Simulation summary

Crystal & System & Functional & Remark & Result \\
\hline
bare AlN(10-10) surface & N atom (in C2H6N; bonded to 2 C, and to Al of the surface) of the adsorbed product of the step SiMe3(NMe2) → SiMe3* + NMe2*, adsorption density 1.08 nm⁻² & PBEsol ΔSCF on r2SCAN+rVV10 geometries & not checked against measurements; the product may have lower forms & core-level N 1s binding-energy shift (relative to N bonded to 2 C and Si in gaseous SiMe3(NMe2)) -1.52 eV \\
InGaZnO4 (amorphous, bare surface) & N atom (in C6H18N3Ti; bonded to 2 C and Ti) of reacted Ti(NMe2)4 (split into C6H18N3Ti (on O and Zn) and C2H6N (on Ga)), adsorption density 0.86 nm⁻² & PBEsol ΔSCF on r2SCAN+rVV10 geometries & not checked against measurements; one small patch, and a learned potential made the glass; other products may be lower & core-level N 1s binding-energy shift (relative to N bonded to 2 C and Ti in gaseous Ti(NMe2)4) 1.65 eV \\